First-principles data

We ran DD-RSH-CAM with spin-orbit coupling on Ga2TeSe2 (I4_1md) and found that its calculated minimum direct energy gap less the fundamental gap with the dielectric-dependent range-separated hybrid DD-RSH-CAM is 0.11 eV.
When double perovskite TaInBa2O6 is calculated with DFT-r2SCAN, the K_0 is 160 GPa.
When InTa3O9 (P21/m) is calculated with DFT-HSE06, the smallest vertical energy difference, up to 5 eV, between the electron band and the next band near the conduction band edge in HSE06 is 0.25 eV.
We ran DFT-r2SCAN on Ta16SiC8As7 (P-6m2) and found that its magnetic moment is 0.0 μB per atom.
We ran DFT-r2SCAN on AlCs2HF4 (P4/mmm) and found that its shear modulus of elasticity is 16 GPa and its E is 39 GPa.
When Pt8U (I4/mmm) is calculated with r²SCAN+rVV10, the shear modulus of elasticity is 54 GPa and the E is 151 GPa.
When Cu in an interstitial position in SnGe2O6 (C2/c) is calculated with the study of a defect (r²SCAN, against HSE06's band edges), the defect formation energy E_f (E_F at midgap, most favorable chemical potentials) is -0.74 eV and the mid-gap formation enthalpy ΔH_f of the Cu interstitial (Δμ_Cu = 0 relative to the element) is -0.74 eV.
We ran DFT-r2SCAN on IrMn3Sc2 (201) (C2/m) and found that its WF is 3.8 eV.
When ZnBa2TeO6 (Fm-3m) is calculated with DFT-PBEsol, the hydrogenic donor ionization energy E_D is 8.1 meV, the hydrogenic donor radius is 44.3 angstrom and the static permittivity ε_s in the screened Coulomb potential of a point charge is 20.0.
When wolframite-type ScTaO4 (P2/c) is calculated with DFT-HSE06, the calculated minimum vertical gap between the valence and conduction bands is 5.83 eV and the calculated E_gap with SO coupling is 5.82 eV.
We ran the study of a defect (r²SCAN, against HSE06's band edges, with one trapped carrier's self-interaction removed) on Li in an interstitial position in ordered Ge0.75Si0.25O2 (P3_221) and found that its defect formation energy E_f (E_F at midgap, most favorable chemical potentials) is -0.69 eV and its mid-gap formation enthalpy ΔH_f of the Li interstitial (Δμ_Li = 0 relative to the element) is -3.01 eV.
When rutile RuO2 (101) is calculated with DFT-r2SCAN, the WF is 5.3 eV. As measured, RuO2 (tetragonal, P42/mnm) has a work function of 5.2 eV.